DFT results

At the GGA-PBE level, Sn2Ni3Ag3 (Pmm2, no. 25) shows an atomic volume of 16.1 Å3/atom. At the GGA-PBE level, RuTiSr2O6 (I4/m, no. 87) (-3.6% biaxial strain in the (100) plane) shows an atomic volume of 11.8 Å3/atom. At the PET-OMat-S (machine-learned potential) level, Sn4PbS5 (I4/mmm, no. 139) shows an E_form of -0.45 eV/atom. At the SevenNet-l3i5 (machine-learned potential) level, InAlN2 (P3m1) (-0.5% uniaxial strain along [0001]) shows an elastic strain energy of 0.255 meV per atom and a uniaxial stress σ (positive in tension) of -1.225 GPa.